According to mBEEF, the barium vanadium oxide BaV3O8 [P21/m, monoclinic] has a largest atomic spin magnetic moment of 0.972 μB.
According to r²SCAN+D3(BJ), a neutral vacant palladium site in palladium fluoride PdF5 [C2/c, monoclinic] (supercell of 36 atoms) has an average outward displacement of the defect's nearest neighbors of -0.177 Å and a maximum host-atom displacement Δr_max of 0.791 Å.
At the DFT-PBEsol level, a germanium substitutional on aluminum in intermetallic NbCo4Al [F-43m, cubic] (sublattice concentration 1/4) shows a density of states within about 0.4 eV of the Fermi energy of 1.272 states/eV per atom, a net spin magnetisation per cell of 0.001 μB and a largest atomic spin magnetic moment of 0.000 μB.
According to DFT (r2SCAN), a neutral vacant lanthanum site in LaYCN2O2 [P3m1, trigonal] (supercell of 28 atoms) has an average outward displacement of the defect's nearest neighbors of 0.218 Å and a maximum host-atom displacement Δr_max of 0.310 Å.
At the DFT (r2SCAN) level, a neutral vacant selenium site in B2 PuSe (Se-rich case, periodic cell with 32 atoms) shows a defect formation energy of 4.26 eV.
According to DFT (r2SCAN), a silicon substitutional on aluminum (site 2 of 2) in Zr8Al4CN3 [P-3m1, trigonal] (sublattice concentration 1/12) has a cell length a of 3.264 Å, a cell parameter along the c axis of 28.69 Å, an average distance from the dopant site to its 12 nearest neighbors of 3.083 Å and a per-atom volume change ΔV/V0 of -0.559 %.
At the DFT (r2SCAN) level, a phosphorus substitutional on germanium in stannite-type Cu2HgGeS4 (sublattice concentration 1/4) shows a substitution energy E_sub of 1.62 eV.
At the hybrid DFT (HSE06) level, a neutral vacant molybdenum site (next to 2 Al, 4 Mo and 2 Ti) in intermetallic TiMo6Al [C2/m, monoclinic] (supercell of 24 atoms) shows a density of states within about 0.4 eV of the Fermi energy of 0.595 states/eV per atom.
According to HISS, hexagonal YSi2(10-11) surface (thickness t = 13.1 Å) (remark: doubtful: it includes the strain energy of another functional's geometry) has a specific surface energy of 0.60 J/m².
At the HSE06+D3(BJ) level, a nitrogen substitutional on sulfur (site 2 of 7) in Nb2Mo2S7Se [Pm, monoclinic] (sublattice concentration 1/14) shows a density of states within about 0.4 eV of the Fermi energy of 0.270 states/eV per atom.
At the r²SCAN+rVV10 level, a cobalt substitutional on gold in CaYAuSeTe2 [Cmcm, orthorhombic] (sublattice concentration 1/6) shows a net spin magnetisation per cell of 2 μB and a largest atomic spin magnetic moment of 1.865 μB.
According to DFT-PBEsol, intermetallic Ta2CoAl3(10-10) surface [P63/mmc, hexagonal] (thickness t = 4.4 Å) has a specific surface energy of 2.34 J/m².